crystal & space group & system & theory & electron work function [eV] \\
\hline
Sc5Pd4Zn & P4/mmm & (101) surface, 9.6 Å film & PBEsol & 3.80 \\
CaLaS2 & No. 123 & (110) surface plane, 11.5 Å film & HSE06 & 1.75 \\